First-principles data

At the LAK on r2SCAN geometries level, an O atom (neighbours Zn at 1.92 Å (which has 4 O), Zn at 2.08 Å (4 O), In at 2.14 Å (5 O), In at 2.15 Å (5 O); 3.33 Å from the defect) at an O vacancy (charge +2; the missing O was bonded to 3 In and 1 Zn; nearest metals Zn at 2.1 Å, In at 2.2 Å, In at 2.8 Å, In at 2.9 Å and Ga at 3.1 Å) in amorphous multicomponent oxide with In, Ga and Zn cations in a mole ratio of 2:1:1 (remark: such values missed their lab check; a learned potential made the glass; includes a lasting rearrangement of the glass) shows a quadrupole coupling C_Q of ¹⁷O of 2.17 MHz and a field-gradient asymmetry η of 0.61. According to LAK on r2SCAN geometries, an O atom (bonded to 1 Ga and 2 Zn; to 1 In, 1 Ga and 2 Zn without the defect; 3.09 Å from the defect) at interstitial H (charge -1; as a hydroxyl; nearest metals Zn at 2.4 Å, Zn at 2.5 Å, Zn at 2.6 Å, In at 3.1 Å and Ga at 3.3 Å) in InGaZnO4 in a low-density amorphous state at 5.24 g/cm³ (remark: such values missed their lab check; a learned potential made the glass; metals trap two of the electrons, and in HSE06 such forms are almost never as stable as charge +1; includes a lasting rearrangement of the glass) has a quadrupole coupling C_Q of ¹⁷O of 4.67 MHz. According to r2SCAN with semicore states, an O atom (bonded to 4 Zn at 1.94 to 2.06 Å) in amorphous multicomponent oxide with In, Ga and Zn cations in a mole ratio of 1:1:2 (quenched, defect-free, sample ID 5) (remark: such values missed their lab check; a learned potential made the glass) has a quadrupole coupling C_Q of ¹⁷O of 2.86 MHz. According to HSE06 on r2SCAN geometries, an O atom (bonded to 2 In and 2 Zn at 1.97 to 2.36 Å) in amorphous multicomponent oxide with In, Ga and Zn cations in a mole ratio of 2:1:3 (quenched, defect-free, sample ID 1) (remark: such values missed their lab check; a learned potential made the glass) has a quadrupole coupling C_Q of ¹⁷O of 2.63 MHz. According to r²SCAN, an O atom (bonded to 1 Ga and 3 Zn; 2.78 Å from the defect) at interstitial H (charge -1; as a hydroxyl; nearest metals Zn at 2.5 Å, Zn at 2.5 Å, Zn at 2.6 Å, Zn at 2.8 Å and Zn at 3.0 Å) in amorphous multicomponent oxide with In, Ga and Zn cations in a mole ratio of 1:3:6 (remark: such values missed their lab check; a learned potential made the glass; it may ionize in a larger cell; metals trap two of the electrons, and in HSE06 such forms are almost never as stable as charge +1; the sign means little, as η is near 1) has a quadrupole coupling C_Q of ¹⁷O of 2.71 MHz and a field-gradient asymmetry η of 0.91. At the HSE06 on r2SCAN geometries level, an O atom (bonded to 3 In and 1 Zn at 2.15 to 2.39 Å) in amorphous In-Zn-O with In:Zn = 5:1 (quenched, defect-free, sample ID 2) (remark: such values missed their lab check; a learned potential made the glass) shows a quadrupole coupling C_Q of ¹⁷O of 1.72 MHz. According to r²SCAN, an O atom (bonded to 2 In, 1 Ga and 1 Zn; 3.24 Å from the defect) at an O vacancy holding two H (charge +2; as one H on metal and a hydroxyl; the missing O was bonded to 1 In and 2 Ga; nearest metals Ga at 2.0 Å, In at 2.0 Å, Ga at 2.5 Å, Zn at 3.5 Å and Ga at 3.5 Å) in amorphous multicomponent oxide with In, Ga and Zn cations in a mole ratio of 2:3:1 (remark: such values missed their lab check; a learned potential made the glass; the sign means little, as η is near 1) has a quadrupole coupling C_Q of ¹⁷O of 3.99 MHz and a field-gradient asymmetry η of 0.94. According to LAK on r2SCAN geometries, an O atom (bonded to 2 In and 2 Ga; 2.90 Å from the defect) at an O vacancy holding one H (charge -1; as H on metal; the missing O was bonded to 2 In and 2 Ga; nearest metals Ga at 1.8 Å, Ga at 2.2 Å, In at 2.3 Å, In at 2.3 Å and Ga at 3.4 Å) in amorphous In-Ga-Zn oxide (In:Ga:Zn = 4:1:1) (remark: such values missed their lab check; a learned potential made the glass; the structure isn't a minimum in HSE06; it may ionize in a larger cell; metals trap two of the electrons, and in HSE06 such forms are almost never as stable as charge +1) has a quadrupole coupling C_Q of ¹⁷O of -2.23 MHz. According to r²SCAN, an O atom (bonded to 2 Ga and 1 Zn; 3.93 Å from the defect) at interstitial H (charge +1; as a hydroxyl; nearest metals Ga at 2.4 Å, Zn at 2.5 Å, Zn at 2.6 Å, Ga at 2.8 Å and Zn at 3.1 Å) in amorphous Ga-Zn-O with Ga:Zn = 1:2 (remark: such values missed their lab check; a learned potential made the glass) has a quadrupole coupling C_Q of ¹⁷O of 4.92 MHz and a field-gradient asymmetry η of 0.53. According to LAK on r2SCAN geometries, an O atom (bonded to 2 In, 1 Ga and 1 Zn; to 1 In, 1 Ga and 1 Zn without the defect; 3.24 Å from the defect) at interstitial H (charge -1; as a hydroxyl; nearest metals Ga at 2.4 Å, In at 2.6 Å, In at 2.7 Å, In at 3.2 Å and In at 3.2 Å) in amorphous In-Ga-Zn oxide (In:Ga:Zn = 2:2:1) (remark: such values missed their lab check; a learned potential made the glass; metals trap two of the electrons, and in HSE06 such forms are almost never as stable as charge +1; includes a lasting rearrangement of the glass) has a quadrupole coupling C_Q of ¹⁷O of 2.65 MHz. According to r²SCAN, an O atom (bonded to 3 Ga at 1.85 to 1.97 Å) in amorphous Ga-Zn-O with Ga:Zn = 2:1 (quenched, defect-free, sample ID 2) (remark: such values missed their lab check; a learned potential made the glass) has a quadrupole coupling C_Q of ¹⁷O of 5.13 MHz and a field-gradient asymmetry η of 0.55. At the r²SCAN level, an O atom (bonded to 2 In and 1 Zn at 1.94 to 2.06 Å) in amorphous multicomponent oxide with In, Ga and Zn cations in a mole ratio of 3:1:2 (quenched, defect-free, sample ID 1) (remark: such values missed their lab check; a learned potential made the glass) shows a quadrupole coupling C_Q of ¹⁷O of 4.73 MHz and a field-gradient asymmetry η of 0.66. According to LAK on r2SCAN geometries, an O atom (bonded to 4 In at 2.12 to 2.47 Å) in In2O3 with an amorphous structure (quenched, defect-free, sample ID 2) (remark: such values missed their lab check; a learned potential made the glass) has a quadrupole coupling C_Q of ¹⁷O of 2.85 MHz. At the LAK on r2SCAN geometries level, an O atom (bonded to 4 In; 2.88 Å from the defect) at an O vacancy holding one H (charge +1; as H on metal; the missing O was bonded to 3 In and 1 Ga; nearest metals Ga at 1.8 Å, In at 2.3 Å, In at 2.4 Å, In at 2.8 Å and In at 3.7 Å) in amorphous In-Ga oxide (In:Ga = 3:1) (remark: such values missed their lab check; a learned potential made the glass) shows a quadrupole coupling C_Q of ¹⁷O of -2.43 MHz. At the r²SCAN level, an O atom (bonded to 1 Ga and 3 Zn; 2.93 Å from the defect) at an O vacancy (charge +2; the missing O was bonded to 1 Ga and 2 Zn; nearest metals Zn at 2.3 Å, Zn at 2.6 Å, Zn at 2.7 Å, Zn at 2.7 Å and Ga at 3.1 Å) in amorphous Ga-Zn-O with Ga:Zn = 1:5 (remark: such values missed their lab check; a learned potential made the glass; includes a lasting rearrangement of the glass) shows a quadrupole coupling C_Q of ¹⁷O of -2.97 MHz and a field-gradient asymmetry η of 0.64. According to r²SCAN, an O atom (bonded to 4 In; 3.75 Å from the defect) at an O vacancy (charge 0; the missing O was bonded to 1 Ga and 2 Zn; nearest metals Ga at 1.6 Å, Zn at 1.7 Å, Zn at 1.8 Å, In at 3.0 Å and Ga at 3.4 Å) in amorphous multicomponent oxide with In, Ga and Zn cations in a mole ratio of 5:1:3 (remark: such values missed their lab check; a learned potential made the glass) has a quadrupole coupling C_Q of ¹⁷O of -1.55 MHz and a field-gradient asymmetry η of 0.79. At the HSE06 on r2SCAN geometries level, an O atom (bonded to 4 Zn; 3.32 Å from the defect) at interstitial H (charge -1; as a hydroxyl; nearest metals Zn at 2.5 Å, Zn at 2.5 Å, Zn at 2.5 Å, Zn at 2.6 Å and Zn at 3.1 Å) in amorphous multicomponent oxide with In, Ga and Zn cations in a mole ratio of 1:1:4 (remark: such values missed their lab check; a learned potential made the glass; metals trap two of the electrons, and in HSE06 such forms are almost never as stable as charge +1; the sign means little, as η is near 1) shows a quadrupole coupling C_Q of ¹⁷O of -1.63 MHz. According to r²SCAN, an O atom (bonded to 3 In and 1 Zn; 3.48 Å from the defect) at interstitial H (charge +1; as a hydroxyl; nearest metals Zn at 2.2 Å, Zn at 2.4 Å, Zn at 2.5 Å, In at 2.6 Å and In at 2.7 Å) in amorphous In-Zn-O with In:Zn = 1:1 (remark: such values missed their lab check; a learned potential made the glass; includes a lasting rearrangement of the glass) has a quadrupole coupling C_Q of ¹⁷O of -2.41 MHz and a field-gradient asymmetry η of 0.81. According to LAK on r2SCAN geometries, an O atom (bonded to 2 In and 1 Ga; 3.55 Å from the defect) at an O vacancy (charge +2; the missing O was bonded to 2 In and 1 Zn; nearest metals In at 2.6 Å, In at 2.6 Å, Zn at 2.9 Å, Ga at 3.1 Å and In at 3.5 Å) in amorphous multicomponent oxide with In, Ga and Zn cations in a mole ratio of 3:1:1 (remark: such values missed their lab check; a learned potential made the glass; includes a lasting rearrangement of the glass) has a quadrupole coupling C_Q of ¹⁷O of 5.00 MHz. According to LAK on r2SCAN geometries, an O atom (neighbours Ga at 1.88 Å (which has 5 O), Ga at 2.10 Å (5 O), In at 2.27 Å (6 O), In at 2.36 Å (4 O); 1.99 Å from the defect) at an O vacancy holding one H (charge -1; as H on metal; the missing O was bonded to 1 In, 1 Ga and 2 Zn; nearest metals Ga at 1.5 Å, Zn at 1.9 Å, Zn at 2.6 Å, In at 2.7 Å and Ga at 3.6 Å) in amorphous multicomponent oxide with In, Ga and Zn cations in a mole ratio of 1:3:2 (remark: such values missed their lab check; a learned potential made the glass; it may ionize in a larger cell; metals trap two of the electrons, and in HSE06 such forms are almost never as stable as charge +1) has a quadrupole coupling C_Q of ¹⁷O of -3.20 MHz and a field-gradient asymmetry η of 0.49. According to LAK on r2SCAN geometries, an O atom (bonded to 2 In and 1 Zn at 1.91 to 2.15 Å) in amorphous In-Zn oxide (In:Zn = 2:1) (defect-free, quenched sample 2) (remark: such values missed their lab check; a learned potential made the glass) has a quadrupole coupling C_Q of ¹⁷O of 4.29 MHz. At the LAK on r2SCAN geometries level, an O atom (bonded to 2 In and 1 Ga; 3.02 Å from the defect) at interstitial H (charge -1; as H on metal; nearest metals In at 1.9 Å, In at 2.0 Å, Zn at 2.8 Å, In at 2.9 Å and Ga at 3.2 Å) in amorphous multicomponent oxide with In, Ga and Zn cations in a mole ratio of 1:4:1 (remark: such values missed their lab check; a learned potential made the glass; usually not the lowest form at this charge; the sign means little, as η is near 1) shows a quadrupole coupling C_Q of ¹⁷O of -4.92 MHz. According to HSE06 on r2SCAN geometries, an O atom (bonded to 1 In and 3 Zn at 1.88 to 2.19 Å) in amorphous In-Zn oxide (In:Zn = 1:3) (defect-free, quenched sample 4) (remark: such values missed their lab check; a learned potential made the glass) has a quadrupole coupling C_Q of ¹⁷O of 3.00 MHz. According to r²SCAN, an O atom (of a hydroxyl; neighbours Zn at 1.93 Å (which has 4 O), Zn at 2.20 Å (4 O), In at 2.37 Å (3 O); H at 0.994 Å; 0.99 Å from the defect) at interstitial H (charge -1; as a hydroxyl; nearest metals Zn at 2.5 Å, Zn at 2.5 Å, In at 2.6 Å, In at 2.9 Å and In at 3.0 Å) in amorphous In-Ga-Zn oxide (In:Ga:Zn = 4:2:3) (remark: such values missed their lab check; a learned potential made the glass; it may ionize in a larger cell; metals trap two of the electrons, and in HSE06 such forms are almost never as stable as charge +1) has a quadrupole coupling C_Q of ¹⁷O of -4.44 MHz and a field-gradient asymmetry η of 0.32.